r²SCAN+rVV10 run on TiN(111) with 1 ML NH on the next N sites and adsorbed OH, adsorbed as the whole molecule, 1.08 per square nanometre (remark: an idealized termination; a bond of the surface opens) finished: shortest interfacial O-Ti bond, adsorbate O to substrate Ti = 1.82 angstrom, largest adsorption-induced change in O-H bond length = -0.016 angstrom
r²SCAN molecular dynamics run on AlN in P63mc, recoiling Al atom, wurtzite structure, bonded to 4 N, 192-atom cell at 0 K, kicked about 3° off [11-20], 33° from pointing at a bonded neighbour, on a line that passes 0.2 Å from the Al atom 3.1 Å ahead finished: maximum excursion d_max of the primary knock-on atom (PKA) following a recoil of 35.7 eV = 2.40 angstrom, maximum excursion d_max of the primary knock-on atom (PKA) following a recoil of 42.8 eV = 2.54 angstrom, maximum excursion d_max of the primary knock-on atom (PKA) following a recoil of 51.4 eV = 2.70 angstrom, maximum excursion d_max of the primary knock-on atom (PKA) following a recoil of 56.3 eV = 2.80 angstrom, maximum excursion d_max of the primary knock-on atom (PKA) following a recoil of 61.6 eV = 2.89 angstrom
vdW-DF2 run on Cl2/Ta(110), clean surface, coverage 0.81 per nm², reacted: split into 2 × Cl (on Ta), 1 Cl-Cl bond opened finished: shortest interfacial Cl-Ta bond, adsorbate Cl to substrate Ta = 2.67 angstrom
ωB97M-V//ωB97X-D3(BJ) run on gaseous WH5⁺, rearranged, cation of: tungsten pentahydride finished: spin multiplicity of the ground state = 3
rev-vdW-DF2 run on CH2C(CH)N adsorbed on Si-terminated CoSi2(111) finished: C–N bond distance in the adsorbate = 1.33 angstrom
HSE06 + a hydrogenic model with r²SCAN's band mass run on β-Ga2O3 in C2/m, No. 12, Sn substituting for Ga, 4i Wyckoff site, 6 O neighbours, mean distance 2.00 Å (remark: the host's gap may be too narrow; this method missed its lab check) finished: (+/0) charge transition level above the VBM = 4.19 eV, (+/0) charge transition level below the CBM = 0.03 eV [observed: Ga2O3 (β, C2/m): defect level below the conduction band = 10 meV (for Sn, donor, activation energy)]
r²SCAN+rVV10 run on amorphous Al2O3 with 7.2 × 10¹⁴ F atoms/cm², band of the antisymmetric Al-F stretch of F bonded to two Al (mixed with the motion of the slab's own bonds; one mode per cell), 1.1 nm² per periodic cell (remark: one small patch, and a learned potential made the glass) finished: mean internuclear distance r of the bonds taking part in the stretch = 1.783 angstrom, bond-projected interatomic force constant in Cartesian coordinates = 9.8 eV/Å²
ωB97M-V//r²SCAN+rVV10 run on SiMe3(NMe2) adsorbed on Si0.5Ge0.5(100), with OH on each dimer's Si and H on its Ge, on alternate sides of the row, adsorbed as the whole molecule, 0.82 per square nanometre (remark: not checked against measurements; one random arrangement of the alloy) finished: adsorption energy E_ads (negative = exothermic) = -0.83 eV
r²SCAN run on L1₁-ordered PtCu (remark: not checked against measurements) finished: Pt-s fraction of the projected DOS at the Fermi energy = 5 %, Pt p contribution to the projected density of states at the Fermi level = 3 %, Pt d-orbital share of the PDOS at E_F = 65 %, Cu-s fraction of the projected DOS at the Fermi energy = 10 %, Cu p contribution to the projected density of states at the Fermi level = 2 %, Cu d-orbital share of the PDOS at E_F = 15 %
PBEsol on HSE06 geometries run on Ga1 N1, N monovacancy, charge 0, spin 1/2, about Cs symmetry, nucleus: Ga with 3 N at 1.95 to 2.00 Å, 3.16 Å from the atom with the most spin, mean of 2 alike (remark: the isotropic part lacks core polarization) finished: A_iso(⁶⁹Ga) = 681 MHz, ⁶⁹Ga anisotropic hyperfine parameter b (A∥ = a + 2b) = 26.5 MHz
RPBE on rescaled r²SCAN geometries run on trigonal N1 Ta2 in P-31m, No. 162, bound O–vacancy pair, with the vacancy on the N site,, most stable of the nonequivalent N vacancy sites, O neighboring 6 Ta (remark: not checked against measurements) finished: binding energy E_b between the vacancy and the O interstitial (zero-point vibrations omitted, positive if binding is favourable) = 1.77 eV, O–vacancy binding energy (relative to interstitial O, positive for attraction, with r2SCAN ZPE correction) = 1.77 eV
RPBE on rescaled r²SCAN geometries run on cubic W in Im-3m, No. 229, Cl bound to a monovacancy, vacancy creation plus Cl insertion beside 9 W, HCl dissociating to supply Cl and give off H2 (remark: not checked against measurements) finished: solution energy E_sol excluding zero-point energy = 5.45 eV, solution energy including r2SCAN zero-point energy = 5.44 eV
RPBE//r²SCAN+rVV10 run on InN(0001) with adsorbed H, reaction Mg(C5H5)2(g) + H* → MgC5H5* + C5H6(g) (exchange with a surface group; the molecule's C atom bonds to the surface group's H atom, and the rest of the molecule stays on the surface) at a surface In atom, θ_H = 0.75 ML, cell area 1.30 nm² (remark: not checked against measurements) finished: pre-reaction adsorption energy, negative when bound = 0.11 eV, net reaction energy including product desorption, from separated reactants to separated products = 0.49 eV, energy of reaction from isolated reactants to adsorbed products, before any product desorbs = 0.64 eV, energy needed to release the adsorbed product into the gas phase = -0.14 eV
r²SCAN with spin–orbit coupling run on YRh2Si2 in I4/mmm, r2SCAN structure finished: ⟨v_F⟩ = 5.86 ×10⁵ m/s
r²SCAN run on non-crystalline Ga-Zn oxide of metal composition Ga:Zn = 1:1, Ga atom (bonded to 4 O at 1.82 to 1.89 Å) (the 3rd highest in coupling of 3 such), quenched sample no. 1, free of defects (remark: such values missed their lab check; a learned potential made the glass) finished: ⁷¹Ga quadrupole coupling constant (C_Q) = -17.3 MHz, EFG tensor asymmetry = 0.77
scalar-relativistic r²SCAN run on isolated neutral Be–Se atom pair, lowest-energy state found, separate α and β spatial orbitals finished: difference between the numbers of majority- and minority-spin electrons at 0.1 Å = 2, difference between the numbers of majority- and minority-spin electrons at 0.15 Å = 0.00, difference between the numbers of majority- and minority-spin electrons at 0.2 Å = 0.00, difference between the numbers of majority- and minority-spin electrons at 0.25 Å = 0.00, difference between the numbers of majority- and minority-spin electrons at 0.3 Å = 0.00, difference between the numbers of majority- and minority-spin electrons at 0.35 Å = 0.00
r²SCAN+rVV10//rev-vdW-DF2 run on N2H4 adsorbed on Mo(110) precovered with 5.3 Br per nm², 1.12 nm² cell (remark: the same calculation in rev-vdW-DF2 missed its lab check on clean surfaces; the layer rearranges into a higher form than its reference, and a lower one may exist) finished: E_ads (negative if bound) = -1.49 eV, change in adsorbate binding energy from the clean surface (positive = weakened, negative = strengthened) = 0.39 eV
DFT-LDA run on perovskite SrTiO3/CaHfO3 (111) superlattice, 2 and 2 cation planes in turn, stress-free, space group R3, pseudocubic axes a ≤ b ≤ c, single domain at 0 K and fixed strain (remark: the same calculation in r2SCAN+rVV10 missed its lab check; the cell is polar, so this may be a frozen ferroelectric's response; omits the quantum motion that keeps real SrTiO3 non-polar) finished: mean static dielectric constant ε_0 = 34.5, static dielectric constant perpendicular to the layers = 34.0, static relative permittivity along the a axis = 34.5, total (electronic + ionic) dielectric constant along b = 34.5, c-axis static κ = 34.6
optB88-vdW//r²SCAN+rVV10 run on Cu (111), bare, reaction SiH2I2 → SiHI2* + H* at a full inhibitor layer of aniline (bound by aniline → C6H6N* + ½ H2; 5.4 per nm²), less one molecule per cell,, in-plane cell area 1.48 nm² (remark: not checked against measurements) finished: reaction energy from the separated reactants to the adsorbed products = 0.00 eV
r²SCAN + T-matrix and Boltzmann transport run on rhombohedral Ga1 In1 O4 Zn1 in R3m, No. 160, La substituting for Zn, ordered approximant, +1 charged defect, excl. free-carrier scattering, directional avg. (remark: this method missed its lab check on dopants that give free carriers; the defect's scattering is probably a little low; the real, disordered material conducts heat much less well) finished: defect concentration for a 10% reduction in lattice thermal conductivity at 300 K = 6.3e+18 cm^-3, defect concentration for a 50% reduction in lattice thermal conductivity at 300 K = 1.7e+20 cm^-3
PBE0-D3(BJ)//ωB97X-D3(BJ) run on SiFBr2⁺ formation from gas-phase SiFBr3 (e⁻ + SiFBr3 → SiFBr2⁺ + Br + 2e⁻) (remark: not checked against measurements) finished: 0 K thermochemical threshold energy = 11.85 eV
binary-encounter-Bethe (BEB) theory on Hartree-Fock orbitals with an ωB97M-V threshold run on gaseous Ir(CNMe), name: (methyl isocyanide)iridium (remark: not checked against measurements; Hartree-Fock's electronic state may differ from DFT's) finished: electron-impact total ionization cross section (TICS) at 8 eV = 0.144 Å², electron-impact total ionization cross section (TICS) at 10 eV = 0.768 Å², electron-impact total ionization cross section (TICS) at 12 eV = 1.91 Å², electron-impact total ionization cross section (TICS) at 15 eV = 3.57 Å², electron-impact total ionization cross section (TICS) at 20 eV = 6.17 Å², electron-impact total ionization cross section (TICS) at 30 eV = 9.82 Å²
r²SCAN+rVV10 with PBEsol's Born charges and ε∞ run on TiO2 (anatase), (101)-oriented film under -3% biaxial strain, space group C2/m, axes of the ideal anatase cell, single domain, 0 K, constant strain (remark: this method missed its lab check) finished: mean static dielectric constant ε_0 = 41.1, static dielectric constant ε_s normal to the film plane = 63.5, static relative permittivity along the a axis = 61.6, total (electronic + ionic) dielectric constant along b = 36.7, c-axis static κ = 24.8
scalar-relativistic r²SCAN run on isolated neutral O–Cs atom pair, lowest-lying state found, taken as positive with the positive pole at Cs finished: μ(R = 0.2 Å) = 3.41 D, μ(R = 0.25 Å) = 2.72 D, μ(R = 0.3 Å) = 4.45 D, μ(R = 0.35 Å) = 2.95 D, μ(R = 0.4 Å) = -0.73 D, μ(R = 0.45 Å) = 0.26 D
r²SCAN+rVV10 run on amorphous SiO2 with one OH group to six Si (modelled as Si36O75H6), one Xe atom, at one cell's bottleneck, centred 1.1 Å from the nearest atom of the undisturbed glass, closest contact Xe to H 2.69 Å, at the transition state (remark: the glass is a bond-switching model) finished: net atomic charge on Xe (Bader) = 0.06 e, maximum atomic displacement of the glass = 3.22 angstrom, glass strain energy = 1.07 eV
ωB97X-D3(BJ) run on gaseous GaClI⁻, singlet, anion of: chloroiodogallium finished: zero-point vibrational energy (ZPVE) = 0.033 eV
rev-vdW-DF2 run on reaction Zn(dmap)* → Zn* + dmap* on Ni(111), dmap: 1-dimethylamino-2-propoxide (remark: this method missed its lab check) finished: transition-state energy relative to the adsorbed reactant = 0.62 eV
HSE run on 4H-SiC in P63mc, P migration by the vacancy mechanism, path: the lowest for long-range travel within one plane, on Si's site, paired with a vacancy of Si, charge -2 (remark: a rival form or path lies close; not checked against measurements) finished: activation volume for migration (positive when the barrier increases with pressure) = -2.1 Å^3
r²SCAN on HSE06 geometries run on alpha-quartz SiO2 in P3221, No. 154, complex formed by a H interstitial and N substituting for O, charge -1, spin 1/2, about C1 symmetry, nucleus: Si with 4 O at 1.66 to 1.70 Å, 2.29 Å from the atom with the most spin (remark: this charge is never the stable one; the isotropic part lacks core polarization) finished: Fermi-contact hyperfine coupling a for silicon-29 = -581 MHz, axial component b of the ²⁹Si hyperfine tensor (A∥ = a + 2b) = -30.5 MHz
B3LYP-D4/C-PCM with no outer waters run on aqueous [Zn(NO3)2(H2O)4] complex, octahedral, singlet, ligand bound by 2 O; ligand, in any protonation state: nitrate finished: length of the zinc–oxygen bond to the ligand = 2.159 angstrom, shortest Zn–O(aqua) bond length = 2.102 angstrom, longest Zn–O(H2O) bond = 2.124 angstrom
optB88-vdW//PBE0-D3(BJ) run on gas-phase reaction Al(EtCp)(CH3)2 → AlH(CH3)2 + cyclo[C(CHCH3)CHCHCHCH] (remark: the same calculation in ωB97M-V missed its lab check on main-group barriers; the saddle lies below the separated products; a bond opens before this saddle, over an unknown barrier) finished: ΔH‡_298 (single step) = 129.0 kJ mol⁻¹
PBE0-D3(BJ)/SMD//B3LYP-D4 run on aqueous Ga(OH)2(H2O)-SbH2 + HCl reaction (Ga–Sb cleavage, GaSb cluster model), 3 additional explicit water molecules, 1 M preassociated etchant, incoming ligand binds to the metal first (remark: this method missed its lab check; includes the metal's uptake of water; the metal may hold too few waters) finished: ΔG_RC relative to isolated reactants (T = 25 °C) = -34.2 kJ mol⁻¹, Gibbs free energy of the first transition state (Ga-Cl bond formation) relative to the separated reactants at 25 °C = -13.2 kJ mol⁻¹, Gibbs free energy of the first intermediate (bond intact, new non-water ligand on the metal) relative to the separated reactants at 25 °C = -56.4 kJ mol⁻¹, free energy at 25 °C of the second activated complex (2 hydrogen transfers) relative to the sum of the individual reactant free energies = 36.5 kJ mol⁻¹, ΔG(separated reactants → Int2) at 25 °C, with the bond still intact and a new ligand other than water on the metal = 12.1 kJ mol⁻¹, Gibbs energy of the third transition state relative to the separated reactants (Ga-O forms and Ga-Sb breaks, 25 °C) = 24.0 kJ/mol